According to DFT-PBEsol, HfO$_2$ (polar orthorhombic Pca2₁) doped with Ca on 6.25% of the cation sublattice and charge-balanced by vacancies on 3.12% of O sites (zero external stress, single Hf$_{30}$Ca$_2$O$_{62}$ SQS cell, concerted ferroelectric switching by O migration across the cation layers via Pbcm) (remark: not checked against measurements) has a ferroelectric switching energy barrier of 154.2 meV per formula unit, an energy of the switched state relative to the initial state, with the dopant sites unchanged of 0.0 meV per formula unit and a spontaneous polarization P$_s$ (half the switched charge along c) of 64.5 μC/cm2.
According to PBE0-D3(BJ)/SMD//B3LYP-D4, the HF-induced splitting of the Si–N bond in a water-solvated silicon nitride cluster (Si(NH$_2$)$_2$F-NHSiH$_3$) (3 additional explicit H₂O, etchant at 1 mol L⁻¹, associative reaction path) (remark: this method missed its lab check; probably overstates the barrier, as another protonated group would leave first; another path, with a much lower barrier, may be taken instead; ωB97M-V's Si-N barriers are far below those from measured etch rates) has a ΔG‡ at 25 °C (maximum rise in G from the reactants or any prior minimum) of 59.9 kJ mol⁻¹ and a log10 of the pseudo-first-order Eyring rate constant per bond in s⁻¹ at 25 °C and 1 mol/L etchant of 2.3.
According to ωB97M-V//PBE0-D3(BJ), the gas-phase reaction AsMe3 + NH3 → AsMe2(NH2) + CH4 (remark: not checked against measurements) has a ΔH$_{rxn}$ at 298 K of -8.1 kJ mol⁻¹, a Gibbs free energy change of the reaction at 298 K and 1 bar of -10 kJ mol⁻¹, a Gibbs free energy change of the reaction at 500 K and 1 bar of -11 kJ mol⁻¹ and a Gibbs free energy change of the reaction at 700 K and 1 bar of -12 kJ mol⁻¹.
At the LAK on r2SCAN geometries level, an O atom (neighbours In at 2.06 Å (which has 6 O), In at 2.09 Å (4 O), In at 2.12 Å (6 O); 3.33 Å from the defect) at an O vacancy holding one H (charge 0; as H on metal; the missing O was bonded to 2 In and 2 Ga; nearest metals In at 1.7 Å, Zn at 1.8 Å, Ga at 2.2 Å, Ga at 3.2 Å and Ga at 3.6 Å) in amorphous phase of In-Ga-Zn-O with 2:3:1 cation stoichiometry (remark: not checked against measurements; a learned potential made the glass; it may ionize in a larger cell; this form is never the stable one in HSE06) shows a one-third of the trace of the ¹⁷O hyperfine tensor of -54.8 MHz, a smallest-magnitude principal component of the oxygen-17 hyperfine interaction of -44.9 MHz, an oxygen-17 principal hyperfine parameter A of intermediate magnitude of -45.2 MHz and an oxygen-17 principal hyperfine parameter A of largest magnitude of -74.2 MHz.
At the transition-state theory on optB88-vdW//r2SCAN+rVV10 level, the reaction Ru(tmm)(CO)3 → Ru(tmm)(CO)2* + CO (Ru(tmm)(CO)3 = tricarbonyl(trimethylenemethane)ruthenium) at a full inhibitor layer of acetic acid (bound by AcOH + OH* → C2H3O2* + H2O; 3.4 per nm²) on amorphous SiO2 with 4.1 OH per nm² (1.45 nm² cell, gas at 10 Pa) (remark: not checked against measurements; from a constrained structure, not a true saddle; one patch of a glass that a learned potential made; the constraint may raise the top; the slab has a lower form; with estimated vibrations) shows a log10 of the net rate per site in s⁻¹ at 150 °C, ignoring competing reactions of -16.6, a log10 of the net rate per site in s⁻¹ at 250 °C, ignoring competing reactions of -13.7 and a log10 of the net rate per site in s⁻¹ at 350 °C, ignoring competing reactions of -11.8.
At the ωB97X-D3(BJ) level, gaseous C7F8⁺ (doublet, cation of: octafluorotoluene) shows a C-F bond length (min.) of 1.293 angstrom, a maximum bond length d$_{max}$(C–F) of 1.334 angstrom, a shortest bond distance r(C–C) of 1.390 angstrom and a longest C–C bond distance of 1.541 angstrom.
According to PBEsol ΔSCF on r2SCAN+rVV10 geometries, a Xe atom (bonded to Hf of the surface) of reacted XeF2 (split into Xe (on Hf) and 2 × F (on Hf)) on clean ($\bar{1}$11) face of HfO$_2$ in the monoclinic phase (surface concentration Γ = 0.76 nm⁻²) (remark: not checked against measurements; other products may be lower) has a Xe 3d5/2 binding energy shift relative to Xe bonded to 2 F in gas-phase XeF$_2$ of -3.72 eV.
According to RPBE//rev-vdW-DF2, the reaction Rh(acac)2* → Rh(CH3C(O)CHC(CH2)O)(acac)* + H* on Si-terminated MnP-type RhSi(011) (axes b < a < c) (acac: acetylacetonate) (remark: this method puts whole depositions too far uphill) has a ΔE$_r$ (each adsorbed species calculated separately) of 0.46 eV.
At the rev-vdW-DF2 level, the Al(CH$_2$CHCH$_2$)(C$_2$H$_5$)$_2$ adsorbate on the Al/Ir-terminated IrAl(110) facet (remark: this method missed its lab check on binding energies) shows a ΔG of adsorption at 200 °C and a pressure of 10 Pa, harmonic adsorbate model of -1.33 eV, a ΔG of adsorption at 300 °C and a pressure of 10 Pa, harmonic adsorbate model of -1.00 eV and a ΔG of adsorption at 400 °C and a pressure of 10 Pa, harmonic adsorbate model of -0.67 eV.
According to ωB97X-D3(BJ), gaseous SeO2Br2⁻ (doublet, anion of: dibromodioxoselenium) has a vibrational zero-point energy of 0.203 eV, a lowest vibrational frequency in the harmonic approximation of 50 1/cm and a highest harmonic frequency of 1005 1/cm.
According to r2SCAN with HSE06 band edges + a polaron self-interaction correction, the point defect Sr$_{\mathrm{In}}$ in bixbyite indium oxide (Ia$\bar{3}$, no. 206) (lattice site of multiplicity 8 and Wyckoff letter a, bonded to 6 O, bond lengths averaging 2.18 Å) (remark: such peaks were too low in GaN; this method missed its lab check on levels) has a peak photon energy emitted if electron capture by the 0 charge state is radiative of 0.81 eV.
At the scalar-relativistic PBE0 level, a pair of neutral Mg and Hg atoms in vacuum (lowest electronic state found, unrestricted calculation) (remark: unlike r2SCAN's) shows a net number of unpaired spins at a separation of 1.5 Å of 0.00.
According to DFT-r2SCAN, the point defect Cu$_{\mathrm{i}}$ in wurtzite indium nitride has a minimum Cu–N interatomic distance in charge state +1 of 2.07 angstrom.
At the r2SCAN+rVV10 level, trivalent Si center back-bonded to two Si atoms and one O atom near the interface of Si(001)/SiO$_2$/HfO$_2$ (0.6 Å into the Si from interface 1, the upper (001) face of Si against SiO2, total charge 0, reaction: Si-H + NH3 → Si-NH2 + H2) (remark: one path at one site in one model; an end point may not be fully relaxed; not checked against measurements) shows a forward energy barrier of 1.39 eV, a reverse energy barrier of 1.46 eV and a reaction energy, ΔE of -0.08 eV.
At the transition-state theory on ωB97M(2)//PBE0-D3(BJ) level, the gas-phase reaction HfBr4 + NH3 → HfBr3(NH2) + HBr (remark: not checked against measurements; the barrier from the reactants' complex may be much higher) shows a log10(k′/s⁻¹), with k′ the pseudo-first-order rate constant at 100 Pa co-reactant and 200 °C of -5.7, a log10(k′/s⁻¹), with k′ the pseudo-first-order rate constant at 100 Pa co-reactant and 300 °C of -4.1 and a log10(k′/s⁻¹), with k′ the pseudo-first-order rate constant at 100 Pa co-reactant and 400 °C of -3.0.
At the DFT-r2SCAN level, Mg-Sn co-doped wurtzite GaN with 8.33% Mg and 8.33% Sn on the cation sites (zero stress, one Ga$_{40}$Mg$_4$Sn$_4$N$_{48}$ special quasirandom structure (SQS), single-domain) (remark: the same calculation in r2SCAN+rVV10 missed its lab check) shows a piezoelectric strain coefficient d$_{33}$ of 3.5 pm/V, a piezoelectric strain coefficient d$_{31}$ of -1.7 pm/V, a piezoelectric strain coefficient d$_{15}$ of -3.5 pm/V and a d33,f (clamped film, along c) of 2.61 pm/V.